Simulation summary

Q: What does r2SCAN give for Fe8Sn (I4/mmm, tetragonal)?
A: The ratio of absorption cross-section to particle volume for a small sphere suspended in water at wavelengths of 400 to 700 nm is 17 μm²/μm³ and the ratio of absorption cross-section to particle volume for a small sphere suspended in water at wavelengths of 700 to 1350 nm is 5.5 μm²/μm³.

Q: What does r2SCAN give for SrPt2Al5 (Immm, orthorhombic)?
A: The ratio of absorption cross-section to particle volume for a small sphere suspended in water at wavelengths of 400 to 700 nm is 17 μm²/μm³ and the ratio of absorption cross-section to particle volume for a small sphere suspended in water at wavelengths of 700 to 1350 nm is 5.0 μm²/μm³.